Computed values

KLiP2O6 (C2, no. 5), gap: HSE06, wavelength: 589, thickness: 500 by r²SCAN with independent particles and HSE06's gap => spread of the onset of absorption between polarisations 0.81 eV, absorption coefficient at 589 nm 0.00 per μm, electronic permittivity by independent particles 2.33, Abbe number 83.2